r2SCAN predicts that Y₂Pd₇Al₁₂ in P-6, No. 174 has a Bader volume averaged over Y sites of 16.4 Å³, a Bader volume averaged over Pd sites of 29.6 Å³ and a Bader volume averaged over Al sites of 9.1 Å³.
r²SCAN+rVV10 gives CsRbSr₂As₂ in P4mm, No. 99 an E_form of -0.99 eV/atom.
HSE06 gives Cs₄Co₃F₁₀ in P-1, No. 2 a calculated E_gap of 4.76 eV.
r²SCAN shifted to the HSE06 gap gives Rb₂TbNpO₆ in Fm-3m, No. 225 a photon energy at which the direct absorption coefficient reaches 10 μm⁻¹ of 3.96 eV, an α_dir(589 nm) of 0.00 per μm and an ideal solar cell efficiency η (thickness L = 0.5 μm, direct absorption) of 0.6 %.
r²SCAN+U gives TlCaVF₆ in Imma, No. 74 a magnetization of 0.17 T.
r2SCAN predicts that Mn₃Sn in Pmmn, No. 59 has a site-projected magnetic moment of Sn of -0.06 μB.
r2SCAN predicts that Y₃FeAg in P2₁/m, No. 11 has a cell volume per atom of 25.4 Å3/atom.
r²SCAN+rVV10 predicts that KNaNbCl₆ in P-31c, No. 163 has an electron effective mass for density of states calculations of 3.3 m_e, a conduction-band effective DOS at room temperature of 1.5e+20 cm^-3, a separation between the lowest conduction band and the next one of the same spin of 0.00 eV, a separation between Ec↑ and Ec↓ of 0.45 eV, an effective mass of holes of 6.8 m_e and a mdh* of 3.4 m_e.
r²SCAN+rVV10 predicts that elemental bismuth-IV in Cmce, No. 64 has a plasma energy of 6.00 eV, a r.m.s. Fermi speed of 9.60 ×10⁵ m/s, a bulk resistivity × electron mean free path of 13.9 ×10⁻¹⁶ Ω m², a minimum plasma frequency of 5.64 eV, a largest intraband plasma frequency of 6.51 eV and a product of resistivity and electron mean free path along the most favourable axis of 12.2 ×10⁻¹⁶ Ω m².
r²SCAN shifted to the HSE06 gap gives Mg₂InPaO₆ in R3, No. 146 a static index of refraction (electronic only) of 1.92, an electronic contribution to the dielectric constant of 3.69, a refractive index n (λ = 589 nm) of 1.95, a Δn(λ → ∞) of 0.013, a 589 nm birefringence of 0.013 and an Abbe number of 41.
r2SCAN predicts that Sc₆Ni₂Sn in Immm, No. 71 has a N(EF) with SOC of 0.52 per eV per atom.
r2SCAN gives BaIr₂Al₅ in Immm, No. 71 a Bader volume averaged over Ba sites of 28.0 Å³, a Bader volume averaged over Ir sites of 43.3 Å³ and a Bader volume averaged over Al sites of 10.6 Å³.
r²SCAN+rVV10 gives C₁₄H₂₆N₂O₁₀ in P1, No. 1 an average partial charge on carbon by Bader partitioning of 0.67 e, an average partial charge on hydrogen by Bader partitioning of 0.20 e, an average partial charge on oxygen by Bader partitioning of -1.25 e and an average partial charge on nitrogen by Bader partitioning of -1.11 e.
r2SCAN gives Rb₂Np₃RuO₁₂ in R-3m, No. 166 a site-projected magnetic moment of Ru of 1.10 μB.
r²SCAN+rVV10 gives Pb₆LaO₇Cl in C2/m, No. 12 a La 4f orbital occupancy per atom of 0.2, an occupied La 4f band centre relative to the VBM of -1.60 eV, an O 2p orbital occupancy per atom of 4.9, an occupied O 2p band centre relative to the VBM of -2.14 eV, a Cl 3p orbital occupancy per atom of 5.5 and an occupied Cl 3p band centre relative to the VBM of -2.23 eV.
r2SCAN gives HfZrRh in Cmcm, No. 63 a N(EF) with SOC of 0.69 per eV per atom and a cohesive energy with SOC of 6.24 eV/atom.